First-principles data

According to r2SCAN, hydrogen interstitial defect in a-Ga-Zn-O, Ga/Zn = 1/1 (charge +1, H bonded to an O whose neighbours are Ga at 1.98 Å, Zn at 1.98 Å, Zn at 2.00 Å, next O at 1.53 Å from the H) (remark: a learned potential made the glass; this method's wavenumbers just missed their lab check) has a ν_O-H (harmonic) of 2680 cm-1, an O–H bond distance of 1.019 Å and a H Bader charge of 0.62 e. According to r2SCAN, interstitial H in amorphous Sn-Zn oxide (Sn:Zn = 1:2) (charge +1, as a hydroxyl whose O is bonded to Zn at 2.05 Å, Zn at 2.06 Å, Sn at 2.60 Å, with the next O 2.14 Å from H) (remark: a learned potential made the glass; this method's wavenumbers just missed their lab check) has a ν_O-H (harmonic) of 3563 cm-1, an O–H bond distance of 0.977 Å and a H Bader charge of 0.60 e.